| formula | space group | theory | remark | highest phonon wavenumber at q = 0 (without LO–TO splitting) [cm⁻¹] |
|---|---|---|---|---|
| BaSrHf₂O₆ | Fm3̄m, #225 | DFT-LDA | without LO-TO splitting | 866 |